{"formula": "gaseous MoOBr", "case": "name: bromooxomolybdenum", "xc": "binary-encounter-Bethe (BEB) theory on G0W0 levels//ωB97X-D3(BJ)", "remark": "not checked against measurements", "total electron impact ionisation cross-section at 10 eV [Å²]": 0.151, "total electron impact ionisation cross-section at 12 eV [Å²]": 0.757, "total electron impact ionisation cross-section at 15 eV [Å²]": 2.44, "total electron impact ionisation cross-section at 20 eV [Å²]": 5.05, "total electron impact ionisation cross-section at 30 eV [Å²]": 8.18, "total electron impact ionisation cross-section at 50 eV [Å²]": 10.5}
{"formula": "gaseous H2CS", "case": "name: thioformaldehyde", "xc": "binary-encounter-Bethe (BEB) theory on G0W0 levels//ωB97X-D3(BJ)", "remark": "not checked against measurements", "total electron impact ionisation cross-section at 10 eV [Å²]": 0.118, "total electron impact ionisation cross-section at 12 eV [Å²]": 0.538, "total electron impact ionisation cross-section at 15 eV [Å²]": 1.43, "total electron impact ionisation cross-section at 20 eV [Å²]": 2.94, "total electron impact ionisation cross-section at 30 eV [Å²]": 5.02, "total electron impact ionisation cross-section at 50 eV [Å²]": 6.47}